Simulation summary

* K₃S₆Se₆Ta₈Te₄ (space group #187): r²SCAN crystallographic density D_x 6.43 g/cm3, energy above the lowest-energy combination of other phases 4 meV atom⁻¹, atomisation energy per atom 5.09 eV atom⁻¹, electronic DOS g(E_F) 0.33 per eV per atom
* CGe₁₁Mn₁₂O₃₆ (space group #1): HSE06 crystallographic density D_x 4.73 g/cm3
* vanadium molybdenum oxide (V₂MoO₇) (space group #198): r2SCAN+U crystallographic density D_x 3.10 g/cm3, energy above the lowest-energy combination of other phases 36 meV atom⁻¹
* intermetallic RhPd₂Al₂Bi (space group #129): PBEsol crystallographic density D_x 9.52 g/cm3, energy above the lowest-energy combination of other phases 56 meV atom⁻¹, electronic DOS g(E_F) 0.25 per eV per atom
* Zn2SiO4 (space group I-42d): r²SCAN crystallographic density D_x 4.67 g/cm3, energy above the lowest-energy combination of other phases 16 meV atom⁻¹, atomisation energy per atom 4.96 eV atom⁻¹; vs experiment: Zn2SiO4 (willemite, R-3): density = 4 g/cm³ (specific gravity of mineral)
* K2InCr2HfSe8 (space group C2): r²SCAN crystallographic density D_x 4.73 g/cm3, energy above the lowest-energy combination of other phases 27 meV atom⁻¹, atomisation energy per atom 3.80 eV atom⁻¹, electronic DOS g(E_F) 0.31 per eV per atom
* stibioclaudetite (AsO₃Sb): r2SCAN+rVV10 crystallographic density D_x 5.12 g/cm3, energy above the lowest-energy combination of other phases -15 meV atom⁻¹, atomisation energy per atom 4.27 eV atom⁻¹
* cadmium gold oxide (CdAu₂O₄) (space group #88): r²SCAN crystallographic density D_x 10.64 g/cm3, energy above the lowest-energy combination of other phases -125 meV atom⁻¹, atomisation energy per atom 3.34 eV atom⁻¹
* intermetallic Pd₂Tl₂In (space group #164): r²SCAN crystallographic density D_x 11.37 g/cm3, energy above the lowest-energy combination of other phases 52 meV atom⁻¹, atomisation energy per atom 3.25 eV atom⁻¹, electronic DOS g(E_F) 0.27 per eV per atom
* KS9 (space group C2): r2SCAN+rVV10 crystallographic density D_x 2.06 g/cm3, energy above the lowest-energy combination of other phases 44 meV atom⁻¹, atomisation energy per atom 3.07 eV atom⁻¹
* lead iridium oxide (PbIr₂O₆) (space group #162): r²SCAN crystallographic density D_x 9.38 g/cm3, energy above the lowest-energy combination of other phases 73 meV atom⁻¹, atomisation energy per atom 4.71 eV atom⁻¹, electronic DOS g(E_F) 0.35 per eV per atom
* ruthenium sesquisilicide (Ru₂Si₃) (space group #29): r²SCAN crystallographic density D_x 6.95 g/cm3, energy above the lowest-energy combination of other phases 16 meV atom⁻¹, atomisation energy per atom 5.92 eV atom⁻¹; vs experiment: Ru2Si3 (orthorhombic, Pbcn): density = 6.96 g/cm³ (X-ray density)
* pyrochlore O₇Sn₂Ta₂: r²SCAN crystallographic density D_x 7.87 g/cm3, energy above the lowest-energy combination of other phases 137 meV atom⁻¹, atomisation energy per atom 6.21 eV atom⁻¹; vs experiment: density = 8.33 g/cm³ (sukulaite, synthetic)
* ordered AgIn₀.₅Ga₀.₅TeSe (space group #5): r2SCAN+rVV10 crystallographic density D_x 5.86 g/cm3, energy above the lowest-energy combination of other phases 24 meV atom⁻¹, atomisation energy per atom 3.20 eV atom⁻¹
* RbNaLi6Si8O20 (space group C2/m): r2SCAN+rVV10 crystallographic density D_x 2.56 g/cm3, energy above the lowest-energy combination of other phases 23 meV atom⁻¹, atomisation energy per atom 5.80 eV atom⁻¹
* SrGeF6 (space group R-3): r²SCAN crystallographic density D_x 3.79 g/cm3, energy above the lowest-energy combination of other phases 24 meV atom⁻¹
* Fe₁₅GdInO₄₈Si₁₅ (space group #1): r2SCAN+U crystallographic density D_x 4.27 g/cm3, energy above the lowest-energy combination of other phases 20 meV atom⁻¹
* strontium zirconium titanium oxide (Sr₂ZrTi₂O₈) (space group #1): r²SCAN crystallographic density D_x 4.98 g/cm3, atomisation energy per atom 6.67 eV atom⁻¹
* ClFNb₂O₁₁Ta₃ (space group #63): r2SCAN+D4 crystallographic density D_x 5.95 g/cm3, electronic DOS g(E_F) 0.08 per eV per atom
* barium ruthenium oxide (Ba₂RuO₃) (space group #71): r²SCAN crystallographic density D_x 6.68 g/cm3, energy above the lowest-energy combination of other phases 87 meV atom⁻¹, atomisation energy per atom 5.32 eV atom⁻¹
* intermetallic Ta₂₆W₃Bi (space group #123): r2SCAN+rVV10 crystallographic density D_x 16.93 g/cm3, atomisation energy per atom 8.12 eV atom⁻¹, electronic DOS g(E_F) 1.02 per eV per atom
* bismuth nickel oxide (BiNi₄O₈) (space group #166): r²SCAN crystallographic density D_x 5.99 g/cm3, atomisation energy per atom 4.37 eV atom⁻¹
* ZnSc3GaAl2O10 (space group Cm): r²SCAN crystallographic density D_x 4.42 g/cm3, energy above the lowest-energy combination of other phases 36 meV atom⁻¹, atomisation energy per atom 6.22 eV atom⁻¹
* Al₁₈AsN₁₇ (space group #42): r²SCAN crystallographic density D_x 3.37 g/cm3, energy above the lowest-energy combination of other phases 113 meV atom⁻¹, atomisation energy per atom 5.60 eV atom⁻¹